Simulation summary

With r²SCAN, we obtain for Hf$_3$S$_4$ (Cmmm) a formation energy of -1.66 eV per atom.
Calculations on CdTe$_2$ (Pnnm) with r²SCAN yield a formation energy of -0.28 eV per atom.
With r²SCAN, we obtain for Cu14CoGa5S20 (I-4) a density of 4.48 g/cm³, an energy above competing phases of 8 meV/atom, a cohesive energy of 3.83 eV/atom and a states at Fermi level of 0.64 per eV per atom.
With r2SCAN+rVV10, we obtain for HgCd2 (I4/mmm) a formation energy of -0.01 eV per atom.
With HSE06, we obtain for BaHfB$_2$O$_6$ (R$\bar{3}$) a computed band gap of 6.61 eV.
With r2SCAN+rVV10, we obtain for Os$_3$RuGe$_4$ (R3) a density of 13.80 g/cm³, an energy above competing phases of 151 meV/atom and a cohesive energy of 6.08 eV/atom.
With r²SCAN, we obtain for Hf$_2$In$_8$O$_{15}$(001) surface (C2/c) (remark: perhaps lowered by a distortion) a surface energy of 0.55 J/m².
With r²SCAN, we obtain for Tc$_2$NbGe(110) surface (Fm$\bar{3}$m) a surface energy of 2.27 J/m².
Calculations on BiPbO$_2$I (Cmcm) with r2SCAN, on the structure from HSE06, of the electrons alone, at long wavelengths yield a refractive index in r2SCAN of 2.480 and a birefringence in r2SCAN of 0.162.
Calculations on Cu2TiSe3 (Pmmn) with r²SCAN yield a formation energy of -0.76 eV per atom.
With r2SCAN+rVV10, we obtain for BeZn$_3$Se$_4$(110) surface (P$\bar{4}$3m) a surface energy of 0.58 J/m².
With phonons alone in r2SCAN, at 300 K, we obtain for Au$_{10}$CaK (Pmmm) a mean free path of electrons at 300 K in r2SCAN of 11.4 nm.
With r2SCAN+rVV10, we obtain for the (10-10) surface of Pb4Bi3 (R-3) (remark: perhaps lowered by a distortion) a surface energy of 0.46 J/m².
With r²SCAN, we obtain for Cd$_3$Ag (P$\bar{6}$m2) a root-mean-square Fermi velocity of 13.71 10⁵ m/s, a plasma frequency along a of 7.77 eV, a plasma frequency along b of 7.77 eV and a plasma frequency along c of 7.72 eV.
With r²SCAN, we obtain for Hg$_2$La (P6/mmm) a density of 11.26 g/cm³, an energy above competing phases of -23 meV/atom, a cohesive energy of 2.20 eV/atom and a states at Fermi level of 0.70 per eV per atom.
With DD-r2SCANH with spin-orbit coupling, we obtain for GeS$_2$ (Cmmm) an excess of the least direct gap over the band gap by DD-r2SCANH of 0.00 eV.